DFT results

Formula; Case; Functional; Remark; Result
amorphous InGaZnO4 (a-InGaZnO4); "Zn atom (bonded to 5 O; 3.80 Å from the defect) at an O vacancy holding one H (charge -1; as H on metal; the missing O was bonded to 1 In and 3 Ga; nearest metals Ga at 2.0 Å, Ga at 2.2 Å, Ga at 2.5 Å, In at 2.5 Å and In at 2.9 Å)"; LAK on r2SCAN geometries; "such values missed their lab check; a learned potential made the glass; metals trap two of the electrons, and in HSE06 such forms are almost never as stable as charge +1"; ⁶⁷Zn NQCC (C_Q) 22.9 MHz
H-covered Si(100)-p(2×1) with all dimers doubly occupied (one H per dimer Si); "Cl atom (in BCl2; bonded to B; one of 2 alike) of the adsorbed product of the step Si-H* + BCl3 → Si-BCl2* + HCl, coverage 0.85 per nm²"; r2SCAN on r2SCAN+rVV10 geometries; the product may have lower forms; "Bader effective charge of chlorine in the ground state -0.70 e; Bader charge of Cl with the core hole (hole charge included) 0.01 e; Bader electron gain ΔN of the adsorbate in response to core ionization (overestimates the transferred charge) 0.38"
isolated neutral Al–S atom pair; lowest electronic state found, head-on collision, by centre-of-mass energy; scalar-relativistic MP2; not checked against measurements; "turning-point distance for a collision energy of 1 eV 1.548 angstrom; turning-point distance for a collision energy of 3 eV 1.493 angstrom; turning-point distance for a collision energy of 10 eV 1.360 angstrom; turning-point distance for a collision energy of 30 eV 1.154 angstrom; turning-point distance for a collision energy of 100 eV 0.850 angstrom; turning-point distance for a collision energy of 300 eV 0.612 angstrom"
elementary step SiH(CH3)2* + * → Si(CH3)2* + H* on Mo(110); -; optB88-vdW//rev-vdW-DF2; not checked against measurements; energy of reaction with all species adsorbed separately -0.09 eV